According to r2SCAN+rVV10 on r2SCAN geometries, an extra Ag atom in amorphous SiOCN with 11% H (charge 0, mean over cells' lowest sites) (remark: not checked against measurements; the glass is a bond-switching model) has an E_sol (ref. bulk Ag) of 2.19 eV and a solution energy relative to a free silver atom of -0.98 eV. According to RPBE on rescaled r2SCAN geometries, the V_O–F complex in RuO2 in P42/mnm (F with 3 Ru and 1 O neighbors, incl. vacancy formation, μ_F from HF with H2 released, μ_O from pure O) (remark: not checked against measurements; run without spin, though r2SCAN would give the crystal moments) has an energy of solution ΔE_sol (ZPE not included) of 2.10 eV and a solution energy including r2SCAN zero-point energy of 2.06 eV. At the rev-vdW-DF2 on r2SCAN+rVV10 geometries level, one He atom in amorphous Ta3N5 (at one cell's lowest site, centred 2.82 Å from the nearest atom of the undisturbed glass, closest contact He to N 2.84 Å) (remark: not checked against measurements; a learned potential made the glass) shows an insertion energy (from the gas phase, negative when bound) of 0.00 eV. According to r²SCAN, Zn on the B site in TaB2 (tantalum diboride) in P6/mmm, hexagonal (remark: not checked against measurements; the ideal crystal is unstable in this method) has a dissolution energy of Zn with elemental bulk Zn and B as reference states of 2.65 eV. At the DD-PBE0 on r2SCAN geometries level, nickel interstitial in amorphous Si4O5N2 (q = +1, EF = Eg/2 above the VBM, average of the lowest-energy sites of all cells) (remark: not checked against measurements; a learned potential made the glass) shows a solution energy relative to a free nickel atom of -2.24 eV. According to PBEsol on r2SCAN geometries, sodium interstitial in amorphous Ni60Nb40 (starting positions at the largest voids, after relaxation, mean over sites) (remark: not checked against measurements; a learned potential made the glass) has an E_sol (ref. bulk Na) of 2.75 eV and a saddle-point energy of the lowest-barrier hop relative to bulk Na of 4.87 eV. According to r²SCAN, an extra Be atom in porous organosilicate glass (SiCOH) with two methyl groups to three Si (in the 0 charge state, mean over the most stable site of each cell) (remark: not checked against measurements; the glass is a bond-switching model) has an E_sol (ref. bulk Be) of 0.48 eV and a solution energy relative to a free beryllium atom of -3.32 eV. According to r²SCAN, a substitutional platinum impurity at the carbon site (Pt_{C}) in HfC in Fm-3m (chemical potentials bounded by the elemental phases or spontaneous vacancy formation, competing compounds not considered) (remark: not checked against measurements) has a solution energy of Pt under Hf-rich conditions, relative to bulk Pt of 2.46 eV and a solution energy of Pt under C-rich conditions, relative to bulk Pt of 3.91 eV. According to RPBE on r2SCAN geometries, Nb on Al's site in TiAl3 in I4/mmm (the lowest of the inequivalent sites, rich limits set by the pure elements or spontaneous vacancies, ignoring other compounds) (remark: not checked against measurements) has a solution energy of Nb under Ti-rich conditions, relative to bulk Nb of 0.03 eV and a solution energy of Nb under Al-rich conditions, relative to bulk Nb of 0.55 eV. According to r²SCAN, rhenium at an interstitial site (Re_{i}) in TiN in Fm-3m (remark: not checked against measurements) has a dissolution energy of Re, referenced to bulk Re of 11.11 eV. According to r2SCAN on r2SCAN+rVV10 geometries, one H2O molecule in amorphous GeS2 (at one cell's lowest site, centred 2.44 Å from the nearest atom of the undisturbed glass, closest contact O to Ge 1.91 Å) (remark: not checked against measurements; a learned potential made the glass; bonds of the glass change) has an insertion energy (from the gas phase, negative when bound) of -0.47 eV. According to RPBE on r2SCAN geometries, a substitutional scandium impurity at the nickel site (Sc_{Ni}) in NiAl in Pm-3m (remark: not checked against measurements) has a dissolution energy of Sc with elemental bulk Sc and Ni as reference states of 1.99 eV. According to RPBE on r2SCAN geometries, a substitutional osmium impurity at the carbon site (Os_{C}) in Ti2CN in I41/amd (chemically ordered alloy) (remark: not checked against measurements) has an Os impurity formation energy, referenced to bulk Os and diamond of 7.53 eV. At the r2SCAN on r2SCAN+rVV10 geometries level, one triplet O2 molecule in a-HfAl2O5 (at the minimum-energy site of one simulation cell, centre 0.89 Å from the closest atom of the guest-free glass, closest contact O···Hf = 2.43 Å) (remark: not checked against measurements; a learned potential made the glass; bonds of the glass change; the search can miss sites where the gas takes an electron or reacts) shows an insertion energy (from the gas phase, negative when bound) of 0.99 eV. According to RPBE on r2SCAN geometries, Ag on Nb's site in NbSi2 in P6222 (rich limits set by the pure elements or spontaneous vacancies, ignoring other compounds) (remark: not checked against measurements) has a solution energy of Ag under Nb-rich conditions, relative to bulk Ag of 3.71 eV and a solution energy of Ag under Si-rich conditions, relative to bulk Ag of 2.13 eV. According to PBE0-D3(BJ) on r2SCAN+rVV10 geometries, one Ne atom in amorphous Al3O3N (at one cell's lowest site, centred 2.24 Å from the nearest atom of the undisturbed glass, closest contact Ne to O 2.38 Å) (remark: not checked against measurements; a learned potential made the glass) has an insertion energy (from the gas phase, negative when bound) of 0.97 eV. According to r²SCAN, Rh on N's site in TaN in P-6m2 (remark: not checked against measurements) has an E_sol(Rh) vs. bulk Rh and N2 of 9.66 eV. According to RPBE on rescaled r2SCAN geometries, the V_Ti–F complex in Ti2AlC in P63/mmc (3-fold Ti-coordinated F, one Al transferred from the Al to the Ti sublattice, relative to the defect-free host, F supplied by HF with H2 as by-product, Ti at its elemental chemical potential) (remark: not checked against measurements) has an energy of solution ΔE_sol (ZPE not included) of 2.55 eV and a solution energy including r2SCAN zero-point energy of 2.49 eV. According to r2SCAN+rVV10 on rescaled r2SCAN geometries, interstitial I in RhSi in Pnma (most stable site, I taken from I2 gas) (remark: not checked against measurements; the lowest interstitial has a host atom off its site, which may take a high barrier to reach; the small cell strains the interstitial, raising its energy) has an energy of solution ΔE_sol (ZPE not included) of 5.81 eV and a solution energy including r2SCAN zero-point energy of 5.84 eV. At the HSE06 on r2SCAN geometries level, an extra Mg atom in H-free amorphous silicon oxycarbide with 9% C (q = +2, EF = Eg/2 above the VBM, average of the lowest-energy sites of all cells) (remark: not checked against measurements; the glass is a bond-switching model) shows a solution energy relative to a free magnesium atom of -1.74 eV. According to RPBE on rescaled r2SCAN geometries, the V_Al–B complex in Ti2AlN in P63/mmc (B with 6 Al and 6 Ti neighbors, incl. Al vacancy formation, μ_B from B2H6 with H2 as product, μ_Al from pure Al) (remark: not checked against measurements) has an energy of solution ΔE_sol (ZPE not included) of 2.35 eV and a solution energy including r2SCAN zero-point energy of 1.96 eV. According to PBEsol on rescaled r2SCAN geometries, the V_Al–P complex in NbAl3 in I4/mmm (minimum-energy V_Al site, P neighbors: 8 Al + 4 Nb, incl. E_f(V_Al), μ_P from PH3 consumed and H2 formed, μ_Al from elemental Al) (remark: not checked against measurements) has an energy of solution ΔE_sol (ZPE not included) of 0.42 eV and a solution energy including r2SCAN zero-point energy of 0.23 eV. According to PBEsol on r2SCAN geometries, Hf on Zr's site in ZrSi2 in Cmcm (remark: not checked against measurements) has a dissolution energy of Hf with elemental bulk Hf and Zr as reference states of 0.29 eV. At the r2SCAN+rVV10 on rescaled r2SCAN geometries level, boron at an interstitial site (B_{i}) in Au in Fm-3m (lowest-energy site, B coordinated by 6 Au, B from B2H6 with H2 released) (remark: the same calculation in r2SCAN missed its lab check on heats of solution) shows an energy of solution ΔE_sol (ZPE not included) of 1.92 eV and a solution energy including r2SCAN zero-point energy of 1.57 eV. At the r²SCAN level, a substitutional beryllium impurity at the carbon site (Be_{C}) in Ta2C in P-3m1 (chemical potentials bounded by the elemental phases or spontaneous vacancy formation, competing compounds not considered) (remark: not checked against measurements) shows a solution energy of Be under Ta-rich conditions, relative to bulk Be of 1.23 eV and a solution energy of Be under C-rich conditions, relative to bulk Be of 3.42 eV. At the DD-PBE0 on r2SCAN geometries level, an extra Ta atom in fluorosilicate glass (SiOF) with 7% F (q = +1, EF = Eg/2 above the VBM, average of the lowest-energy sites of all cells) (remark: not checked against measurements; the glass is a bond-switching model) shows a solution energy relative to a free tantalum atom of -3.58 eV. At the RPBE on r2SCAN geometries level, Mn on the C site in NbC (niobium(IV) carbide) in Fm-3m, cubic (remark: not checked against measurements; the ideal crystal is unstable in this method) shows a Mn impurity formation energy, referenced to bulk Mn and diamond of 4.34 eV. According to r²SCAN, a substitutional nickel impurity at the vanadium site (Ni_{V}) in VN in P-6m2 (chemical potentials bounded by the elemental phases or spontaneous vacancy formation, competing compounds not considered) (remark: not checked against measurements) has a solution energy of Ni under V-rich conditions, relative to bulk Ni of 4.14 eV and a solution energy of Ni under N-rich conditions, relative to bulk Ni of 1.43 eV. According to optB86b-vdW on r2SCAN geometries, a substitutional zinc impurity at the nitrogen site (Zn_{N}) in Nb4N3 in I4/mmm (most favorable crystallographically distinct site) (remark: not checked against measurements) has an E_sol(Zn) vs. bulk Zn and N2 of 6.41 eV. At the r²SCAN level, a substitutional rhenium impurity at the silicon site (Re_{Si}) in Mo3Si in Pm-3n (remark: not checked against measurements) shows a dissolution energy of Re with elemental bulk Re and Si as reference states of 2.03 eV. At the PBEsol on r2SCAN geometries level, a substitutional manganese impurity at the silicon site (Mn_{Si}) in Ni3Si in Pm-3m (remark: not checked against measurements) shows a dissolution energy of Mn with elemental bulk Mn and Si as reference states of 2.24 eV. According to r2SCAN+rVV10 on r2SCAN geometries, ruthenium interstitial in amorphous Sc2O3 (q = +3, EF = Eg/2 above the VBM, average of the lowest-energy sites of all cells) (remark: not checked against measurements; a learned potential made the glass) has an E_sol (ref. bulk Ru) of 2.72 eV and a solution energy relative to a free ruthenium atom of -3.95 eV.